[r²SCAN] Ir2Ga (space group P2/m): volume per atom = 14.1 Å3/atom